{"compound": "Ag2BaSiS3Se", "space_group": "Cmc21, orthorhombic", "method": "PBEsol", "formation energy from the elements [eV atom⁻¹]": -0.89}
{"compound": "CrSrF4", "space_group": "I4/mcm, tetragonal", "system": "FM spin arrangement", "method": "LAK", "remark": "doubtful: it includes the strain energy of another functional's geometry", "formation energy from the elements [eV atom⁻¹]": -3.65}